Within DFT-PBEsol, Li8SiGeO8 in Amm2 (+1.6% uniaxial strain along [010], other dimensions held) is found to have an average electron effective mass of 0.63 m_0.

Within DFT (LDA), ScAl7N8 in Cm (+1.5% shear strain between [100] and [001]) is found to have an average electron effective mass of 0.34 m_0.

rutile TiO2 ([001]–[100] shear strain: +4.5%) was studied in rev-vdW-DF2 (remark: doubtful), where its average electron effective mass equals 0.84 m_0. Experiment gives unstrained TiO2 (anatase, I41/amd) an electron mass of 1 m_e (approximate).

TaNbO5 in P2/m (+1.2% (001) biaxial strain) was studied in DFT-PBEsol (remark: doubtful), where its average electron effective mass equals 1.37 m_0.